First-principles data

Formula  Space group  Case  Theory  Remark  Result
cubic ruthenium  Fm$\bar{3}$m, No. 225  stretched along [210], otherwise unconstrained  r²SCAN  not checked against measurements; approximate; only a few wavevectors were tested  soft-phonon-limited theoretical strength (true stress) 20.6 GPa; engineering strain at which the crystal first becomes unstable in tension 5.5 %
cubic platinum dialuminide  Fm$\bar{3}$m, No. 225  cubic fluorite, compressed along [100] with the remaining strain components free to relax  r²SCAN  not checked against measurements; approximate; only a few wavevectors were tested  elastic-instability-limited theoretical strength (true stress) 15.3 GPa; compressive ε$_{eng}$ at instability onset 10.1 %